DFT results

crystal, space group, case, theory, remark, result
zincblende ZnS, -, "H interstitial complexed with a S monovacancy, in its lowest form at each charge", DFT-HSE06, the pair may not be bound; not checked against measurements, "relaxation volume ΔV_rel of the +3 charge state, Fermi energy at the valence band edge 38.0 Å^3; relaxation volume for q = +3, E_F at the CBM 68.3 Å^3; minimum dE_f/dε over defect orientations for biaxial tensile strain in the (001) plane, q = +3, E_F at the VBM -154 meV/%; biaxial strain coefficient of the defect formation energy ((001) plane, tensile positive), highest value over all orientations, charge state +3, Fermi energy at the valence-band edge -131 meV/%; rate of change of the formation energy with uniaxial-stress tensile strain along [110], q = +3, Fermi energy at the valence band edge, lowest value over orientations -84 meV/%; strain coefficient of the formation energy (tension positive) for uniaxial loading along [110] with free lateral relaxation, most positive over orientations, charge +3, Fermi level at E_V -61 meV/%"
reduced-density amorphous InGaZnO4 (ρ = 5.53 g cm⁻³), -, "O atom (bonded to 4 In; 3.28 Å from the defect) at an O vacancy holding one H (charge +1; as H on metal; the missing O was bonded to 2 In, 1 Ga and 1 Zn; nearest metals Ga at 1.7 Å, Zn at 2.0 Å, In at 2.6 Å, In at 2.9 Å and Ga at 3.2 Å)", LAK on r2SCAN geometries, such values missed their lab check; a learned potential made the glass, ¹⁷O quadrupolar coupling constant C_Q 2.51 MHz
gas-phase dissociative electron attachment e⁻ + Ga(NEt2) → Ga + NEt2⁻, -, -, CCSD(T)//ωB97X-D3(BJ), not checked against measurements, thermochemical threshold at 0 K 2.44 eV
HfF4(100) with one added HfF4 unit, -, "reaction Hf(hfac)3* + F* → HfF(hfac)3(g) at the added Hf atom (originally bonded to 6 F), 1.52 nm² cell", rev-vdW-DF2//r2SCAN+rVV10, not checked against measurements; a state may be metastable; crowded by its periodic images, energy cost of releasing the etch product from the surface into the gas phase 1.41 eV
3C-SiC, F-43m, "interstitial F, charge -1, no free-carrier scattering, 1e20 defects/cm³", PBEsol (partly with r2SCAN force constants) + T-matrix and Boltzmann transport, the same calculation in r2SCAN missed its lab check on dopants that give free carriers; the defect's scattering is probably a little low, average defect scattering rate of 2 THz phonons from the force-constant difference alone 0.13 ns⁻¹; average defect scattering rate of 3 THz phonons from the force-constant difference alone 0.68 ns⁻¹; average defect scattering rate of 4 THz phonons from the force-constant difference alone 2.3 ns⁻¹; average defect scattering rate of 6 THz phonons from the force-constant difference alone 11 ns⁻¹; average defect scattering rate of 8 THz phonons from the force-constant difference alone 40 ns⁻¹; average defect scattering rate of 12 THz phonons from the force-constant difference alone 26 ns⁻¹
Si-N cleavage reaction in the SiN_x wet etch by aqueous H3PO4 (model cluster Si(NH2)2F-NHSiH3), -, "no further explicit waters, etchant at 1 mol/L, associative path", ωB97M-V/SMD//B3LYP-D4, this method missed its lab check, Gibbs energy ΔG of the post-reactive complex relative to the reactants at infinite separation (25 °C) -59.6 kJ mol⁻¹
ferroelectric NbLiO3, "R3c, #161", "Ge on the Li site, with the pure elements as reservoirs", DFT-HSE06, not checked against measurements, formation energy ΔE_f with the Fermi level at the center of the bandgap 0.13 eV; q minimizing the formation energy E_f(q) at E_F = E_g/2 above the VBM 3 e; defect formation energy at the valence band maximum (q = +3) -7.72 eV; defect formation energy at the valence band maximum (q = +1) 0.52 eV
InAs, F-43m, "perfect 60° dislocation, Burgers vector 1/2⟨110⟩, line along ⟨110⟩, glide plane (111), core structure: glide set, with a 5/7 ring and a single period, dipole array with cores 21 Å apart", DFT-r2SCAN, not checked against measurements, "prelogarithmic energy factor 0.345 eV/Å; volume change per unit dislocation length, As/In core average 0.3 Å³/Å"
"tetragonal ZrO2:Y,Nb (P42/nmc, 6.25% Y and 6.25% Nb relative to all cations)", -, "stress-free, one quasi-random Zr28Y2Nb2O64 cell", DFT-PBEsol, not checked against measurements, shortest pseudocubic lattice parameter 5.075 Å; second-longest pseudocubic lattice parameter 5.093 Å; largest of the three pseudocubic cell lengths 5.177 Å
wurtzite AlN with Sc on 8.33% of the cation sites, -, "(0001) film at 0% biaxial strain, one quasi-random Al44Sc4N48 cell", DFT (LDA), the same calculation in r2SCAN+rVV10 missed its lab check, high-frequency relative permittivity ε_∞ perpendicular to c 4.68; ε_∞ parallel to c 4.92
gaseous BCl(NMe2)⁻, -, "singlet, anion of: chloro(dimethylamido)boron", ωB97X-D3(BJ), -, energy of zero-point vibrations 2.326 eV
α-cristobalite SiO2(101) with 4.9 single silanols per nm², -, "reaction O-ZrCl3* + H2O → O-ZrCl2(OH)* + HCl (co-reactant's ligand exchange; following O-H* + ZrCl4 → O-ZrCl3* + HCl; the grafted Zr is bonded to one O and one OH of the surface), 1.63 nm² cell", r2SCAN+rVV10, -, "TS distance between the H and Cl atoms that become bonded 1.30 Å; TS distance between the Zr and O atoms that become bonded 1.95 Å; TS bond length of the O–H bond that is cleaved 2.02 Å; TS bond length of the Zr–Cl bond that is cleaved 3.02 Å; ν_i(TS), lower bound 91 cm⁻¹"
gas-phase reaction AlMe2(NHMe) → AlHMe2 + HN=CH2, -, -, PBE0-D3(BJ), -, magnitude of the imaginary frequency at the transition state 288 cm⁻¹; breaking C-H bond length in the transition state 2.028 Å; breaking Al-N bond length in the transition state 2.043 Å; forming Al-H bond length in the transition state 1.674 Å
gas-phase reaction SiCl3(CH2CH2CH3) + HOSiH2OSiH2OH → SiCl2(CH2CH2CH3)(OSiH2OSiH2OH) + HCl, -, second reactant: a molecular model of a pair of neighbouring silanols; surface modeled: silica, PBE0-D3(BJ)//ωB97X-D3(BJ), "not checked against measurements; a proton relay through the neighboring OH wasn't searched, and can be far lower; part of the path wasn't followed, so the barrier may be higher", singlet TS enthalpy relative to isolated reactants (T = 298 K) 48.0 kJ mol⁻¹
Al, "Fm-3m, #225", "monovacancy complexed with vanadium at a substitutional site, in the lowest form on its migration path", RPBE, -, "solute local moment 0.8 Bohr magnetons; difference in total spin moment between the defective and perfect supercells, M(defect) − M(perfect) 0.8 Bohr magnetons"
dimer-reconstructed Si(100)-(2×1) surface with each dimer atom capped by one H, -, "etch step H(g) → H (on its neighbour Ge), with the surface's Si-Ge parted (the first reaction of H• near the Si-Ge back bond of (*Ge)2(*GeH)SiH; Ge in place of three of the site's Si neighbours), 1.18 nm² cell", HSE06-D3(BJ)//r2SCAN+rVV10 with a CCSD(T) cluster correction, not checked against measurements, reaction energy relative to the separated reactants -0.74 eV
gas-phase dissociation Ru(EtCp)Me(CO)2 → Ru(EtCp)(CO)2 + CH3, -, -, ωB97M-V//ωB97X-D3(BJ), not checked against measurements, "bond strength (BDE, 0 K) 2.34 eV"
H-passivated Ge(100)-2×1 with each dimer atom bonded to one H, -, "GeH4 adsorbed, 1.28 nm² cell, gas at 10 Pa", transition-state theory on ωB97M-V//r2SCAN+rVV10, not checked against measurements, "log10 of the equilibrium fractional coverage of the molecular (non-dissociated) precursor state at 250 °C, ignoring its reactions -8.0"
amorphous oxide with a metal composition of In:Ga:Zn = 2:1:2, -, "O atom (bonded to 2 In, 1 Ga and 1 Zn; 3.52 Å from the defect) at an O vacancy holding one H (charge +1; as H on metal; the missing O was bonded to 2 In and 2 Zn; nearest metals In at 2.1 Å, In at 2.3 Å, Zn at 2.5 Å, Zn at 3.1 Å and In at 3.7 Å)", DFT-r2SCAN, "not checked against measurements; a learned potential made the glass; without the cell's charged background, about 0.2 eV higher per unit of positive charge; with the core hole its sign may differ", initial-state contribution to the O 1s binding energy shift from the average over O atoms in the defect-free film 0.65 eV; initial-state O 1s core-level binding energy shift relative to the same atom in the defect-free structure 0.29 eV
the reaction Al(CH3CH(CH2)CH3)2Br* → Al(CH3CH(CH2)CH3)Br* + CH3CH(CH2)CH3* on Al-terminated Al3Ti(110), -, -, harmonic transition-state theory on rev-vdW-DF2, "this method missed its lab check on barriers; no saddle, as the path falls straight to the products", "log10 of the forward rate constant in s⁻¹ at 200 °C 13.0; log10 of the forward rate constant in s⁻¹ at 300 °C 13.1; log10 of the forward rate constant in s⁻¹ at 400 °C 13.1; 300 °C reverse rate constant per site at unit coverages, log10(k/s⁻¹) 9.3; log10 of the probability of reaction per surface impingement from the gas at 300 °C 0.0"
gas-phase reaction CoCl2(NHMe2) → CoCl2 + HNMe2, -, -, PBE0-D3(BJ), this method missed its lab check, bond-breaking enthalpy at 298 K 122.7 kJ mol⁻¹; molar reaction entropy Δ_rS_m at 298 K and 1 bar 140 J/(mol K)
"GaEt3 adsorbed on hydroxylated hexagonal La2O3(0001), with 10.0 OH per nm²", -, "coverage 0.83 per nm², intact", RPBE-D3//r2SCAN+rVV10, "not checked against measurements; one of several forms of this termination; the surface is metastable, as it has a lower form", "adsorption energy, negative when adsorption is favourable -1.57 eV"
unimolecular decomposition GeBr2I⁻ → I + GeBr2⁻ in vacuum, -, -, ωB97M-V//ωB97X-D3(BJ), not checked against measurements, energy change on dissociation at 0 K 2.99 eV
the reaction NBN* → BN* + N* on Ru(0001), -, -, harmonic transition-state theory on r2SCAN+rVV10//rev-vdW-DF2, the same calculation in rev-vdW-DF2 missed its lab check on barriers, "log10 of the forward rate constant in s⁻¹ at 200 °C -0.1; log10 of the forward rate constant in s⁻¹ at 300 °C 2.2; log10 of the forward rate constant in s⁻¹ at 400 °C 3.9; 300 °C reverse rate constant per site at unit coverages, log10(k/s⁻¹) -2.0"